DFT results

With GGA-PBEsol, we obtain for the surface step with line direction [011] on the (100) plane of Ni (Fm-3m) (unreconstructed monolayer-high step modeled by a (3 -1 1) vicinal slab with 3.7 Å terraces, at the Ni site having 10 neighbors within a radius of 2.94 Å) an outward displacement from the bulk position normal to the vicinal surface of 0.05 Å, a mean signed deviation of bond lengths from their bulk values of -0.3 %, a centre of the occupied d band (ε_d − E_F) of -1.91 eV and an on-site magnetic moment m of 0.68 μB. Calculations on the [11-2]-oriented open step edge on the (111) face of Pt (Fm-3m) (unreconstructed monolayer-high step modeled by a (132) vicinal slab with 5.5 Å terraces, at the Pt site having 6 neighbors within a radius of 3.32 Å) with GGA-PBEsol yield an outward displacement from the bulk position normal to the vicinal surface of -0.22 Å, a mean signed deviation of bond lengths from their bulk values of -3.9 % and a centre of the occupied d band (ε_d − E_F) of -2.54 eV. With r²SCAN, we obtain for a (01-12)-oriented surface of IrAl3 intermetallic (P6_3/mmc) (Na3As structure type, 16.0 Å relaxed slab, surface cell 1×1, mixed Ir+Al terminations, cleavage spacing 0.89 Å, Ir atom lying 0.14 Å below the outermost atom) a vertical shift from the bulk lattice site (positive towards the vacuum) of -0.30 Å, an in-plane displacement from the bulk position of 0.10 Å, a q_Bader of -4.16 e and a shortest Ir-Al interatomic distance of 2.426 Å. With GGA-PBEsol, we obtain for the surface step with line direction [0001] on the (10-10) plane of Co (P6_3/mmc) (one-layer step derived from non-reconstructed vicinal (6-1-50), 13.5 Å terraces capped by a narrowly spaced plane pair, second most energetically favorable edge termination at the PBEsol level, its lowest-coordination site being Co with 5 nearest neighbors, mean value for Co atoms having 9 neighbors inside a 2.92 Å radius) an outward displacement from the bulk position normal to the vicinal surface of 0.00 Å, a mean signed deviation of bond lengths from their bulk values of -0.9 %, a centre of the occupied d band (ε_d − E_F) of -2.08 eV and an on-site magnetic moment m of 1.68 μB.